First-principles data

According to SG4, LaSc$_2$RhZn$_2$ (#107) (remark: doubtful: the cell and its end members may not have kept one structure) has a ΔH$_{mix}$ relative to Sc$_3$RhZn$_2$ (P4/mmm) and La$_3$RhZn$_2$ (P4/mmm) of 54.42 meV atom⁻¹.